First-principles data

r2SCAN+rVV10//rev-vdW-DF2 gives the reaction Ir(CH2CHCH2)3(g) + 21 N2O(g) → Ir(s) + 9 CO2(g) + 9/2 H2(g) + 21 N2(g) + 3 H2O(g) (remark: this method missed its lab check, putting depositions too far uphill) an E<sub>elec</sub>(products) − E<sub>elec</sub>(reactants) of -51.75 eV, a free energy change of the reaction at 200 °C, 1 bar of each gas of -63.97 eV, a free energy change of the reaction at 300 °C, 1 bar of each gas of -66.16 eV and a free energy change of the reaction at 400 °C, 1 bar of each gas of -68.40 eV.
optB88-vdW//rev-vdW-DF2 predicts that the reaction Rh(hfac)(CO)2(g) + 7 H2O(g) → Rh(s) + CF3CHO(g) + 5 CO2(g) + 11/2 H2(g) + 3 HF(g) (hfac: hexafluoroacetylacetonate) (remark: this method missed its lab check, putting depositions too far uphill) has an E<sub>elec</sub>(products) − E<sub>elec</sub>(reactants) of 0.46 eV, a free energy change of the reaction at 200 °C, 1 bar of each gas of -4.53 eV, a free energy change of the reaction at 300 °C, 1 bar of each gas of -5.33 eV and a free energy change of the reaction at 400 °C, 1 bar of each gas of -6.14 eV.
optB88-vdW//rev-vdW-DF2 gives the reaction MoH2(EtCp)2(g) + 2 (CH3)3CNH2(g) → Mo(s) + 2 CH3CN(g) + 9 C2H4(g) (remark: this method missed its lab check, putting depositions too far uphill) an E<sub>elec</sub>(products) − E<sub>elec</sub>(reactants) of 8.29 eV, a free energy change of the reaction at 200 °C, 1 bar of each gas of 1.13 eV, a free energy change of the reaction at 300 °C, 1 bar of each gas of -0.22 eV and a free energy change of the reaction at 400 °C, 1 bar of each gas of -1.55 eV.
rev-vdW-DF2 gives the reaction 2 Al(C2H5)3(g) + 1/2 [RhCl3]2(g) → RhAl(s) + AlCl3(g) + 3 C2H4(g) + 3 C2H6(g) (remark: this method missed its lab check, putting depositions too far uphill) an E<sub>elec</sub>(products) − E<sub>elec</sub>(reactants) of -6.45 eV, a free energy change of the reaction at 200 °C, 1 bar of each gas of -9.14 eV, a free energy change of the reaction at 300 °C, 1 bar of each gas of -9.66 eV and a free energy change of the reaction at 400 °C, 1 bar of each gas of -10.17 eV.
r2SCAN+rVV10//rev-vdW-DF2 gives the reaction Ru(CH3)Cp(CO)2(g) + 5 NH3(g) → Ru(s) + 5 HCN(g) + 2 CO(g) + 7 H2(g) + CH4(g) (remark: this method missed its lab check, putting depositions too far uphill) an E<sub>elec</sub>(products) − E<sub>elec</sub>(reactants) of 12.27 eV, a free energy change of the reaction at 200 °C, 1 bar of each gas of 4.63 eV, a free energy change of the reaction at 300 °C, 1 bar of each gas of 3.41 eV and a free energy change of the reaction at 400 °C, 1 bar of each gas of 2.18 eV.
r2SCAN+rVV10//rev-vdW-DF2 gives the reaction 2 NiCp2(g) + 3 SiH2Cl2(g) → Ni2Si(s) + 4 CpH(g) + 2 SiCl2(g) + 2 HCl(g) (remark: this method missed its lab check, putting depositions too far uphill) an E<sub>elec</sub>(products) − E<sub>elec</sub>(reactants) of 2.30 eV, a free energy change of the reaction at 200 °C, 1 bar of each gas of 0.25 eV, a free energy change of the reaction at 300 °C, 1 bar of each gas of -0.19 eV and a free energy change of the reaction at 400 °C, 1 bar of each gas of -0.61 eV.
RPBE//rev-vdW-DF2 gives the reaction Ti(C<sub>6</sub>H<sub>6</sub>)<sub>2</sub>(g) + 2/3 Si<sub>3</sub>H<sub>8</sub>(g) → TiSi<sub>2</sub>(s) + 2 C<sub>6</sub>H<sub>6</sub>(g) + 8/3 H<sub>2</sub>(g) (remark: this method missed its lab check, putting depositions too far uphill) an E<sub>elec</sub>(products) − E<sub>elec</sub>(reactants) of -2.15 eV, a free energy change of the reaction at 200 °C, 1 bar of each gas of -3.75 eV, a free energy change of the reaction at 300 °C, 1 bar of each gas of -4.07 eV and a free energy change of the reaction at 400 °C, 1 bar of each gas of -4.38 eV.
optB88-vdW//rev-vdW-DF2 gives the reaction 3 Rh(CH2CHCH2)(CO)2(g) + 4/3 Si3H8(g) → Rh3Si4(s) + 3 CH3CHCH2(g) + 6 CO(g) + 23/6 H2(g) (remark: this method missed its lab check, putting depositions too far uphill) an E<sub>elec</sub>(products) − E<sub>elec</sub>(reactants) of -3.42 eV, a free energy change of the reaction at 200 °C, 1 bar of each gas of -8.52 eV, a free energy change of the reaction at 300 °C, 1 bar of each gas of -9.53 eV and a free energy change of the reaction at 400 °C, 1 bar of each gas of -10.53 eV.